At the PBEsol on HSE06 geometries level, the Li-S pair (Li(Al)–S(N)) in 2H-AlN (charge +2, spin 3/2, about C3v symmetry, nucleus: Al with 3 N at 1.85 to 1.86 Å and 1 S at 2.27 Å, 3.21 Å from the atom with the most spin, mean of 3 alike) (remark: the ground state is unsure; the isotropic part lacks core polarization) shows an isotropic component of the aluminum-27 hyperfine interaction of -0.17 MHz and an axial part b of the aluminum-27 hyperfine interaction (A∥ = A_iso + 2b) of 0.66 MHz.
According to DD-PBE0 on HSE06 geometries, the Ge-Hf pair (Ge(Al)–Hf(Al)) in alpha-Al2O3 (charge -1, spin 1/2, about C3 symmetry, nucleus: Al with 6 O at 1.86 to 1.99 Å, 3.33 Å from the atom with the most spin) (remark: the isotropic part lacks core polarization) has an isotropic component of the aluminum-27 hyperfine interaction of -4.54 MHz and an axial part b of the aluminum-27 hyperfine interaction (A∥ = A_iso + 2b) of 0.96 MHz.